BiSbSeTe$_2$ in Cm, monoclinic by PBE0@PBE -> theoretical energy gap 1.25 eV
CaO3 in Aea2, (010) surface, 9.1 Å film by HSE06 -> theoretical energy gap 4.82 eV